triclinic Ga3AlP2SbAs (P1, no. 1)
functional: HSE06
mean electron mass: 0.16 m_e

orthorhombic intermetallic SrPtZn (Pnma, no. 62), (0 1 0) slab, 8.9 Å film
functional: r²SCAN+SOC
remark: doubtful
density of states within about 0.2 eV of the Fermi level: 0.386 states/eV per atom

trigonal intermetallic LuRhSn (P31m, no. 157), neutral Rh on the Sn site (Rh_Sn), 27-atom cell, from the pure elements
functional: HSE06
remark: doubtful: it includes the strain energy of another functional's geometry
defect formation energy: 1.31 eV

intermetallic MgPd6Ga8, (10-11)-oriented film, about 12 Å thick (on the ordered crystal's own axes), with Sn for the outermost Ga
functional: LDA
work function: 4.60 eV

orthorhombic potassium indium selenide (KInSe) (Cmcm, no. 63), (0 0 1) slab, 13.0 Å film
functional: HSE06
calculated smallest direct gap: 0.989 eV

monoclinic calcium yttrium zirconium phosphide (CaY2ZrP4) (P2/m, no. 10), Ti incorporated on the Y sublattice (Ti_Y) (site 2 of 2), 1 in 8
functional: AM05
remark: doubtful: it includes the strain energy of another functional's geometry
substitution energy: 0.75 eV

orthorhombic GeO2 (Pnma, no. 62), In incorporated on the Ge sublattice (In_Ge), 1 in 8
functional: HSE06
calculated widest gap near the Fermi level: 3.460 eV
calculated gap between filled and empty levels: 0.155 eV
net spin moment of the cell: 1 μB
largest spin moment on one atom: 0.650 μB
experiment: undoped GeO2 (rutile, P42/mnm): band gap 4.68 eV

tetragonal intermetallic WRh6Sn (P4/mmm, no. 123), neutral Rh monovacancy (V_Rh) (next to 8 Rh and 4 Sn), 32-atom cell, from the pure elements
functional: r2SCAN
defect formation energy: 1.28 eV

beta-Ti3Au (Pm-3n), W substituting for Au, 1 in 8
functional: r2SCAN
density of states within about 0.4 eV of the Fermi level: 1.134 states/eV per atom

rhombohedral intermetallic BaAuGa2 (R-3m, no. 166), (11-20) slab, 8.8 Å film
functional: PBEsol
surface energy: 0.72 J/m2

orthorhombic intermetallic Hf2Zr3Rh3 (Immm, no. 71)
functional: MS-PBEl
remark: doubtful: it includes the strain energy of another functional's geometry
energy of formation: -0.61 eV/atom

hexagonal YGaO3 (P6_3cm, no. 185), Ge incorporated on the Ga sublattice (Ge_Ga), 1 in 6
functional: PBEsol+U
calculated widest gap near the Fermi level: 2.631 eV
calculated gap between filled and empty levels: 0.000 eV

Zr3GeO8 (I-42m), neutral O interstitial, 24-atom cell, from the pure elements
functional: r²SCAN+D3(BJ)
defect formation energy: 2.26 eV

InBN2 (I-42d), (110) surface, 6.3 Å film
functional: HSE06
calculated smallest direct gap: 2.166 eV

C40 TaSi2 (P6422), (11-20) surface, 3.2 Å film
functional: r2SCAN
remark: doubtful
density of states within about 0.2 eV of the Fermi level: 0.446 states/eV per atom

rhombohedral cadmium mercury selenide (Cd4HgSe5) (R3m, no. 160), (11-20) slab, 8.6 Å film
functional: MGGAC
electron affinity: 4.21 eV

trigonal barium strontium tantalum oxide (Ba3SrTa2O9) (P-3m1, no. 164), C incorporated on the O sublattice (C_O) (6-fold site), 11.1% C
functional: M06-SX
remark: doubtful: differences from other cells or methods may come from unequal k-meshes, smearings or other settings
largest spin moment on one atom: 0.754 μB

cubic intermetallic TiTaMoCo (F-43m, no. 216), (1 1 0) slab, 4.3 Å film
functional: PBEsol
remark: doubtful
density of states within about 0.2 eV of the Fermi level: 0.895 states/eV per atom

intermetallic Cu7Zn2, (10-10)-oriented film, about 12 Å thick, with Au for the outermost Cu
functional: r2SCAN
work function: 4.90 eV

tetragonal VWGeSi3 (P4mm, no. 99)
functional: r2SCAN
density of states within about 0.2 eV of the Fermi level: 0.309 states/eV per atom

CeCoGeH, (100)-oriented film, about 10 Å thick, with La for the outermost Ce
functional: r2SCAN
density of states within about 0.2 eV of the Fermi level: 0.549 states/eV per atom

NaCl-type ScSe
functional: WC
density of states within about 0.4 eV of the Fermi level: 0.660 states/eV per atom

tetragonal intermetallic Sc2ZrAl5 (I4/mmm, no. 139)
functional: mBEEF
remark: doubtful: it includes the strain energy of another functional's geometry
energy of formation: -0.48 eV/atom

trigonal Al2NP (P3m1, no. 156), Sn incorporated on the P sublattice (Sn_P) (site 2 of 2), 1 in 8
functional: N12
remark: doubtful
net spin moment of the cell: 0.004 μB
largest spin moment on one atom: 0.000 μB

tetragonal tantalum sulfide (Ta3S2) (I4/mmm, no. 139)
functional: r²SCAN+D3(BJ)
lattice constant a: 3.307 Å
lattice constant c: 15.49 Å

tetragonal intermetallic Sc3Pd12Al (P4/mmm, no. 123), Cu incorporated on the Pd sublattice (Cu_Pd) (site 2 of 5), 1 in 24
functional: r2SCAN
density of states within about 0.4 eV of the Fermi level: 0.572 states/eV per atom

orthorhombic mercury zinc sulfide (HgZn2S3) (Imm2, no. 44), (1 0 0) slab, 5.8 Å film
functional: N12-SX
calculated smallest direct gap: 2.859 eV

trigonal scandium silver germanide (Sc3Ag4Ge2) (P31m, no. 157), neutral Ag monovacancy (V_Ag) (12-fold site), 27-atom cell, from the pure elements
functional: PBEsol
defect formation energy: 0.34 eV

rhombohedral intermetallic SrPd2Al (R-3m, no. 166), La incorporated on the Sr sublattice (La_Sr), 1 in 8
functional: r2SCAN
substitution energy: -0.40 eV

orthorhombic ScOCl (Pmmn, no. 59), two-dimensional crystal, 1 layer
functional: rVV10
cleavage energy: 0.25 J/m2

intermetallic Y3ScIn4, (110)-oriented film, about 10 Å thick, with Ga for the outermost In
functional: r2SCAN
density of states within about 0.2 eV of the Fermi level: 0.686 states/eV per atom

tetragonal SrTiO3 (I4/mcm), H substituting for O (6-fold site), 1 in 24
functional: HISS
remark: doubtful
net spin moment of the cell: 0.500 μB
largest spin moment on one atom: 0.056 μB